Calculated properties

| Crystal | Case | Theory | Result |
|---|---|---|---|
| polar orthorhombic (Pca21) Hf0.5Zr0.5O2 with Ba on 6.25% of the cation sites and compensating vacancies on 3.12% of the O sites | (111) film at 0% biaxial strain, one quasi-random Hf15Zr15Ba2O62 cell | r2SCAN+rVV10 | mean Bader charge of Ba 1.53 e; mean Bader charge of Hf 2.72 e; mean Bader charge of Zr 2.67 e; mean Bader charge of O -1.35 e |
| Ba-substituted polar orthorhombic ZrO2 with Ba on 6.25% of cation sites and 3.12% of the O sites vacant to compensate it | ε_xx = ε_yy = -2% referred to the polar phase's (111) plane, this phase's own lowest-energy orientation, one SQS realization, Zr30Ba2O62 | r2SCAN+rVV10 | mean Bader charge of Ba 1.53 e; mean Bader charge of Zr 2.67 e; mean Bader charge of O -1.34 e |